Sc2ZrGaN [P4/mmm], neutral Ga vacancy (V(Ga)), 40-atom cell, from the pure elements by r2SCAN meta-GGA -> E_form 4.0 eV
ScPt2Zn [I4/mmm] by vdW-DF3-opt1 -> density of electronic states g(E) within roughly 0.4 eV on either side of the Fermi level 0.325 states/eV per atom
Cs2ThI6 [P-3m1], (10-10) face, 14.5 Å film by HISS+SOC -> electron affinity 2.1 eV
CaMgGe [Pnma] by HSEsol+SOC -> computed bandgap energy 0.2 eV
ScPt3Al2 [P6_3/mmc], (10-10) face, 11.1 Å film by HSE06 hybrid DFT (remark: doubtful: it includes the strain energy of another functional's geometry) -> surface formation energy 2.1 J/m²
La8PdSn2 [C2/m], (001) surface, 12.9 Å film by HSE06 hybrid DFT (remark: doubtful: it includes the strain energy of another functional's geometry) -> surface formation energy 0.8 J/m²
wolframite nickel tungstate, Y replacing W (Y(W)), 1 in 4 by GGA-PBEsol (remark: not the ground state) -> total spin moment ms of the cell 5 μ_B, largest on-site spin moment 1.363 μ_B
MgIn2 [Cm], (010) surface, 6.7 Å film by HSE06 hybrid DFT -> density of electronic states g(E) within roughly 0.2 eV on either side of the Fermi level 0.324 states/eV per atom
BaAg3Sb2 [C2/m], (110) surface, 8.8 Å film by r2SCAN meta-GGA -> mean nearest-neighbour (NN) spacing 2.875 angstrom, separation of the film's two opposite outermost atomic planes 7.621 angstrom, minimum nearest-neighbour distance 2.652 angstrom
Ti3Rh2Pt2 [C2/m], Al replacing Pt (Al(Pt)), 1 in 8 by r2SCAN meta-GGA -> unit-cell parameter a 8.426 angstrom, lattice parameter b 3.935 angstrom, c 6.558 angstrom, average distance from the impurity site to the 12 nearest atoms 2.786 angstrom, per-atom volume change ΔV/V0 0.187 %
ordered Ba0.5Ca0.5Mg2Bi2 [Cmmm] by GGA-PBEsol -> atomic volume 30 Å^3/atom
Ti5Si [R32], (10-10) face, 4.3 Å film by BEEF-vdW (remark: doubtful: it includes the strain energy of another functional's geometry) -> surface formation energy 1.9 J/m²